Task: estimate the BLYP result for Nb4GeSn3 (P-43m).
Answer: density of states within about 0.2 eV of the Fermi level 1.461 states/eV per atom

Q: What does DFT-PBEsol give for LaGe (Pnma) (fixed ZrGe cell)?
A: The density of states within about 0.2 eV of the Fermi level is 0.770 states/eV per atom.

Q: What does r²SCAN+SOC give for SrAg2PbS4 (I-42m) (-0.75% uniaxial strain along [100])?
A: The density of states within about 0.2 eV of the Fermi level is 0.550 states/eV per atom.

Task: estimate the DFT-PBEsol result for Cu2ZrP2 (P-3m1).
Answer: density of states within about 0.2 eV of the Fermi level 0.146 states/eV per atom

Task: estimate the DFT (LDA) result for La3C2 (P-3m1).
Answer: density of states within about 0.2 eV of the Fermi level 0.474 states/eV per atom

Task: estimate the MS-B86bl result for ZrPd2Al (Fm-3m) (fixed ZrPd2In cell).
Answer: density of states within about 0.2 eV of the Fermi level 0.685 states/eV per atom and mean Fermi velocity 4.229 10⁵ m/s

Task: estimate the vdW-DF3-opt2 result for Hf2ZrRh (P4/mmm).
Answer: density of states within about 0.2 eV of the Fermi level 0.907 states/eV per atom and mean Fermi velocity 3.588 10⁵ m/s

Q: What does DFT-r2SCAN give for Y2Ga (I4/mcm)?
A: The density of states within about 0.2 eV of the Fermi level is 1.318 states/eV per atom, the Drude plasma energy (mean over directions) is 3.035 eV, the Drude plasma energy (in the basal plane) is 2.473 eV, the Drude plasma energy (along c) is 3.926 eV, the resistivity times mean free path, ρλ (mean over directions) is 17.17 10⁻¹⁶ Ω m² and the resistivity times mean free path, ρλ (in the basal plane) is 20.65 10⁻¹⁶ Ω m².

Task: estimate the HSE12s result for SnCoGe (F-43m).
Answer: density of states within about 0.2 eV of the Fermi level 0.390 states/eV per atom

Q: What does DFT-HSE06 give for Be5Zr (P6/mmm)?
A: The density of states within about 0.2 eV of the Fermi level is 0.174 states/eV per atom.

Q: What does optB88-vdW give for CoSi2 (I4/mcm) (under 4.5 GPa pressure)?
A: The density of states within about 0.2 eV of the Fermi level is 0.342 states/eV per atom.

Q: What does DFT-PBEsol give for AgInSe2 (R-3m) (uniaxial strain ε = +0.75% along [1-100])?
A: The density of states within about 0.2 eV of the Fermi level is 0.372 states/eV per atom, the mean Fermi velocity is 4.675 10⁵ m/s, the energy relative to the unstrained cell is 0.249 meV/atom and the uniaxial stress, positive in tension is 0.518 GPa.

Task: estimate the N12 result for Sc3AuIn2 (P4/mmm).
Answer: density of states within about 0.2 eV of the Fermi level 0.900 states/eV per atom

Task: estimate the HSE12s result for Y2MgAl (P4/mmm).
Answer: density of states within about 0.2 eV of the Fermi level 0.505 states/eV per atom, mean Fermi velocity 4.099 10⁵ m/s, shear modulus (Hill average) 36.86 GPa, Young's modulus (Hill average) 90.06 GPa, elastic constant C11 79.72 GPa and elastic constant C12 39.55 GPa

Task: estimate the DFT-HSE06 result for Mo8CrW (P-1).
Answer: density of states within about 0.2 eV of the Fermi level 0.461 states/eV per atom

Task: estimate the WC result for YZn2Ge (P4/mmm) ((001)-plane biaxial strain: +1.6%).
Answer: density of states within about 0.2 eV of the Fermi level 0.309 states/eV per atom and mean Fermi velocity 8.668 10⁵ m/s

Q: What does DFT-HSE06 give for ZrNbW4 (F-43m)?
A: The density of states within about 0.2 eV of the Fermi level is 0.370 states/eV per atom.

Q: What does DFT (LDA) give for Hg3S2Se (Immm) (fixed Cd3S2Se cell)?
A: The density of states within about 0.2 eV of the Fermi level is 0.410 states/eV per atom.

Q: What does DFT-HSE06 give for ScZn2Al3 (P6/mmm)?
A: The density of states within about 0.2 eV of the Fermi level is 0.323 states/eV per atom.

Task: estimate the r²SCAN+SOC result for LaNi2Mg (R-3m).
Answer: density of states within about 0.2 eV of the Fermi level 0.603 states/eV per atom and mean Fermi velocity 3.582 10⁵ m/s

Task: estimate the OFR2 result for W2Ru (Cmmm).
Answer: density of states within about 0.2 eV of the Fermi level 0.813 states/eV per atom

Task: estimate the DFT-r2SCAN result for Si2CGe (Pmm2) (uniaxial strain ε = -0.75% along [010]).
Answer: density of states within about 0.2 eV of the Fermi level 0.060 states/eV per atom, energy relative to the unstrained cell 0.537 meV/atom and uniaxial stress, positive in tension -1.569 GPa

Q: What does rev-vdW-DF2 give for ScGe2GaSe5 (P3m1)?
A: The density of states within about 0.2 eV of the Fermi level is 0.348 states/eV per atom.

Task: estimate the TM result for InB3Sb2As2 (Amm2) ((001)-plane biaxial strain: -4.5%) (remark: doubtful: it relaxed to a cell whose proportions differ from the given one's by over 8%).
Answer: density of states within about 0.2 eV of the Fermi level 0.202 states/eV per atom, energy relative to the unstrained cell 38.54 meV/atom and mean in-plane stress, positive in tension -7.580 GPa

Q: What does SG4 give for Ni5BiTe2 (I4/mmm)?
A: The density of states within about 0.2 eV of the Fermi level is 0.740 states/eV per atom.

Task: estimate the DFT (LDA) result for TaRhNi (P6_3/mmc) (remark: doubtful).
Answer: density of states within about 0.2 eV of the Fermi level 0.416 states/eV per atom

Task: estimate the DFT-HSE06 result for YPdAs (P-6m2).
Answer: density of states within about 0.2 eV of the Fermi level 0.284 states/eV per atom and mean Fermi velocity 5.330 10⁵ m/s

Q: What does rev-vdW-DF2 give for WTe2 (C2/m)?
A: The density of states within about 0.2 eV of the Fermi level is 0.235 states/eV per atom and the energy relative to the R3m structure is -32.34 meV/atom.

Q: What does LDA (VWN) give for LaFe2Si2 (I4/mmm)?
A: The density of states within about 0.2 eV of the Fermi level is 0.675 states/eV per atom.

Task: estimate the DFT (LDA) result for AlBAsSb (Pmm2) (+4.5% axial strain along [001] at fixed cross-section).
Answer: density of states within about 0.2 eV of the Fermi level 0.079 states/eV per atom

Q: What does DFT-PBEsol give for rutile NbO2 (P42/mnm)?
A: The density of states within about 0.2 eV of the Fermi level is 0.498 states/eV per atom.

Q: What does DFT-PBEsol give for W3VC4 (P-6m2)?
A: The density of states within about 0.2 eV of the Fermi level is 0.388 states/eV per atom, the shear modulus (Hill average) is 243.2 GPa, the Young's modulus (Hill average) is 600.6 GPa, the elastic constant C11 is 660.1 GPa, the elastic constant C12 is 240.6 GPa and the elastic constant C13 is 174.3 GPa.